Simulation summary

At the HSE06 hybrid DFT level, the Au1 C2 Ti4 Zn1(11-20) surface (P-6m2, No. 187) (7.6 Å film) shows a vacuum work function of 3.41 eV.
At the r2SCAN+SOC level, the (100) surface of Ba2RhPdGa (P4/nmm) (8.9 Å film) shows a vacuum work function of 2.61 eV.